Computed values

PBEsol predicts that CdZnSe2 (P3m1) (-1% uniaxial strain along [1-100]) has a strain energy per atom of 0.481 meV per atom and a stress along the uniaxial loading direction (positive for tension) of -0.532 GPa.

PBEsol gives Sr2HfZrO6 (P4/mmm) (pressurized to 2 GPa) a relative volume change of -1.137 %.

PBE predicts that NbV3O8 (Cmmm) has a cell parameter a of 6.556 Å, a unit cell dimension b of 6.593 Å, a c of 5.847 Å, a density of 4.912 g cm⁻³, a mean NN distance of 1.954 Å and a minimum first-shell distance around V of 1.921 Å.

optB88-vdW gives bulk Janus 3R-MoSSe a volume of 20 Å3/atom.

rev-vdW-DF2 gives ZrMoPtSe6 (R3) a D(E) averaged from about 0.2 eV below to about 0.2 eV above E_F of 0.480 states/eV per atom, a spin polarisation of the electronic states near the Fermi level of 66.01 % and a largest on-site spin moment of 1.445 μ_B.

rev-vdW-DF2 gives MnNiP2S6 (C2) a minimum first-shell distance around S of 2.046 Å and a maximum first-shell S–neighbour separation r_max of 2.049 Å.

PBE+U gives Sr6Y2Fe4O15 (C2) a cell parameter a of 17.85 Å, a unit cell dimension b of 5.904 Å, a c of 7.983 Å and a β angle of the conventional unit cell of 90.60 °.

PBEsol gives Mg3Zn (Pm-3m) a wavenumber of the lowest-lying optical phonon at the Brillouin zone centre (negative if imaginary) of 120.5 1/cm.